Simulation summary

| Compound | Symmetry | System | Method | Remark | Result |
|---|---|---|---|---|---|
| Si | Fd-3m | recoiling Si atom, bonded to 4 Si, 144-atom cell at 0 K, kicked about 3° off [211], 22° from pointing at a bonded neighbour, on a line that passes 0.9 Å from the Si atom 2.2 Å ahead, one trajectory after a recoil of 15.7 eV | r2SCAN molecular dynamics | - | potential energy relative to the perfect crystal at 37.19 fs 8.75 eV; potential energy relative to the perfect crystal at 55.62 fs 11.47 eV; potential energy relative to the perfect crystal at 83.08 fs 13.24 eV |
| Si₃N₄ | - | lattice N atom given an initial recoil energy, β-Si3N4 structure, on a threefold axis, bonded to 3 Si, 182-atom cell at 0 K, kicked along [-0.81 1 -0.19 -0.42], 18° from pointing at a bonded neighbour, on a line that passes 0.6 Å from the Si atom 1.6 Å ahead, one trajectory after a recoil of 32.6 eV | HSE06 on r2SCAN geometries | not checked against measurements | max. PE over trajectory frames (perfect lattice taken as zero) 26.36 eV |